DFT results

According to DFT-r2SCAN, VCoNiSi3 (R3m) (+2.25% [1-100] uniaxial strain, lateral dimensions fixed) (remark: doubtful: the gap is so narrow that the bands may be crossed or inverted) has a calculated smallest direct gap of 0.925 eV.

According to DFT (LDA), Fe3Pt2Ni5 (P4/mmm) has a volume of 11.4 Å³/atom.

According to DFT (LDA), Ti2Si2WC5 (P3m1) (remark: doubtful: it includes the strain energy of another functional's geometry) has a heat of formation of 0.08 eV atom⁻¹.

According to DFT-r2SCAN, PtAgCuAl (Pmmm) (+0.8% biaxial strain in the (001) plane) has a unit cell dimension a of 3.582 angstrom, a cell length b of 3.930 angstrom, a lattice parameter c of 4.119 angstrom, a D_calc of 11.27 g/cc, a mean nearest-neighbor separation of 2.659 angstrom and a shortest center-to-vertex distance in the Ag coordination polyhedron of 2.659 angstrom.

According to HSE03, MgTaRuAu (F-43m) (on the lattice of MgTaRuIr) has a calculated VBM–CBM gap of 0.00 eV.

At the DFT-HSE06 level, TlSeS (P2_1/c) shows a ⟨d⟩ from the Tl site to its 5 NNs of 2.775 angstrom.

At the DFT (LDA) level, Hf2ZrSiSe8 (P-42m) shows a volume of 21.7 Å³/atom.

At the rev-vdW-DF2 level, HfVBr6 (P-31m) (moments aligned ↑↑↓) shows a magnetization M of 0.12 Bohr magnetons per atom.

According to rev-vdW-DF2, SbTe (P-3m1) has a calculated VBM–CBM gap of 0.00 eV.

According to SevenNet-0 (machine-learned potential), Cs2KInCl4 (Cm) has a K0 of 8 GPa.

According to DFT-HSE06, La2FeIr4Ga3 (P-4m2) (remark: not the ground state) has a calculated VBM–CBM gap of 0.00 eV.

At the rigid-ion Morse (force field) level, SrCaO2 (P-3m1) (P-3m1 order with 12% unlike pairs) shows a volume of 15.3 Å³/atom.